With DFT (r2SCAN), we obtain for C trapped at a vacancy of Nb in NbN (space group P-6m2) (C next to 1 N, host N displaced off the lattice sites, including the vacancy's formation, C taken from diamond, removed Nb referred to the pure element) (remark: not checked against measurements) a solution energy (without zero-point energy) of 6.71 eV.
Calculations on interstitial Ag in B-Nb2O5 (space group C2/c) with DFT (r2SCAN) (remark: this charge state isn't settled) yield a Bader charge of the Ag atom (defect charge +3) of 1.24 e.
With r²SCAN with semicore states, we obtain for an O atom (bonded to 1 In and 3 Zn at 1.97 to 2.29 Å) in amorphous In-Zn-O with In:Zn = 5:1 (defect-free, melt-quenched sample 6) (remark: such values missed their lab check; a learned potential made the glass) a quadrupole coupling C_Q of ¹⁷O of -1.04 MHz.
With DFT (PBEsol), we obtain for the band of the symmetric C-H stretch of CH3 bonded to O (3 modes per cell) at the reacting site before the step O-H* + O-Hf(OMe)3* → (O)2Hf(OMe)2* + MeOH (earlier: Hf(OMe)4 monomer binds at O-H and loses OMe as MeOH) on amorphous SiO2 surface with 4.1 OH groups per nm² (simulation cell of 1.5 nm²) (remark: one small patch, and a learned potential made the glass) a mean length of the stretching bonds of 1.107 Å.
Calculations on the gas-phase dissociative electron attachment e⁻ + NbF5(NH3) → NbF4(NH3)⁻ (as loosely held pieces) + F with CCSD(T)//ωB97X-D3(BJ) (remark: not checked against measurements) yield a thermochemical threshold energy at 0 K of 4.59 eV.
Calculations on O_i near the a-HfO2/a-SiO2 interface (1.3 Å past interface 1 into the amorphous HfO2, for q = +1 bound to 3 Hf, for q = -2 bound to 1 Hf + 1 Si) with hybrid DFT (HSE06) (remark: one site in one model; the defect moves or rebonds away from this site; this method missed its lab check) yield an isotropic O-17 hyperfine coupling of the atom with the most spin (charge state +1) of -44.5 MHz.
With r²SCAN+rVV10, we obtain for the reaction OMe* + H* → MeOH (ligand's removal by adsorbed hydrogen; following MeOH → OMe* + H*) on bare Co(0001) facet (surface supercell of 0.84 nm²) (remark: not checked against measurements) a reaction energy (to the separated products) of 1.67 eV, a reaction energy (to the adsorbed products, before desorption) of 0.97 eV and a desorption energy of the gaseous product of 0.69 eV.
With binary-encounter-Bethe (BEB) theory on G0W0 levels//ωB97X-D3(BJ), we obtain for gaseous Co(tBu-dad) (name: (1,4-di-tert-butyl-1,4-diazabutadiene)cobalt) (remark: not checked against measurements; a ground state's spin is unsure) a peak total electron-impact ionization cross section of 39.2 Å² and an electron energy at the peak of the ionization cross section of 76 eV.